formula  space group  system  experimental value  method  remark  surface energy [J/m2]
Zr4TiIn5  P4/mmm  (110) surface, 8.7 Å film  -  r2SCAN+SOC  doubtful: it includes the strain energy of another functional's geometry  1.34
NbPt8(001)  I4/mmm, No. 139  film 7.8 angstroms in thickness  -  rMS-RPBEl  doubtful: it includes the strain energy of another functional's geometry  2.34
LiCaBi  Pnma  (001) surface, 12.6 Å film  -  DFT-r2SCAN  -  0.71
Co  Fm-3m  (111) surface, 14.0 Å film  Co (Fm-3m): mean surface energy 1.95 J/m² (solid at melting point)  DFT-PBEsol  -  2.49
Ru4RhNi(11-20)  P3m1, No. 156  film 4.0 angstroms in thickness  -  r2SCAN+rVV10  doubtful: it includes the strain energy of another functional's geometry  3.45
TaAu(110)  P4/mmm, No. 123  film 12.2 angstroms in thickness  -  DFT (LDA)  doubtful: it includes the strain energy of another functional's geometry  2.30
MgNi2Cu3(0001)  R-3m, No. 166  film 6.3 angstroms in thickness  -  DFT (LDA)  doubtful: it includes the strain energy of another functional's geometry  1.78
TiTaNbRh(110)  F-43m, No. 216  film 8.9 angstroms in thickness  -  DFT-PBEsol  -  2.48
MnAl2(010)  Fddd, No. 70  film 9.8 angstroms in thickness  -  DFT-HSE06  doubtful: it includes the strain energy of another functional's geometry  1.29
FeZn2(110)  I4/mmm, No. 139  film 7.3 angstroms in thickness  -  DFT (LDA)  doubtful: it includes the strain energy of another functional's geometry  2.29
SnPtGe(110)  F-43m, No. 216  film 4.4 angstroms in thickness  -  r2SCAN+SOC  -  0.75
Ti4CoGe3(101)  I4/mcm, No. 140  film 6.6 angstroms in thickness  -  DFT-r2SCAN  -  1.87
SrIrBN(100)  P4/nmm, No. 129  film 5.6 angstroms in thickness  -  HSE12  doubtful: it includes the strain energy of another functional's geometry  1.56
MoPt5  P-62m  (10-10) surface, 12.4 Å film  -  DFT-HSE06  doubtful: it includes the strain energy of another functional's geometry  2.08
Na2TiTeO6(11-20)  R-3, No. 148  film 8.1 angstroms in thickness  -  MACE-MPA-0 (machine-learned potential)  -  0.89
Ruddlesden-Popper Sr2TiO4  I4/mmm  (100) surface, 5.8 Å film  -  DFT-HSE06  -  1.14
Rh6Al2B(111)  Fm-3m, No. 225  film 18.0 angstroms in thickness  -  MACE-MPA-0 (machine-learned potential)  -  1.96
Pd4Au3Sn2  C2/m  (010) surface, 6.2 Å film  -  DFT-HSE06  doubtful: it includes the strain energy of another functional's geometry  1.08
Ir4Rh5Ni(110)  P4/mmm, No. 123  film 7.6 angstroms in thickness  -  optPBE-vdW  doubtful: it includes the strain energy of another functional's geometry  2.72
MgInAl(100)  P4/nmm, No. 129  film 6.2 angstroms in thickness  -  SevenNet-0 (machine-learned potential)  -  0.47
Pb2Ti3O8  C2/m  (110) surface, 5.3 Å film  -  DFT-HSE06  -  0.65
Tl2HgSnTe4(100)  I-42m, No. 121  film 12.6 angstroms in thickness  -  PET-OMAD-S (machine-learned potential)  -  0.17
Au3Ag3Al2(10-10)  P-62m, No. 189  film 6.3 angstroms in thickness  -  DFT-PBEsol  -  1.22
Nb3B4(010)  Immm, No. 71  film 4.9 angstroms in thickness  -  DFT-r2SCAN  -  3.84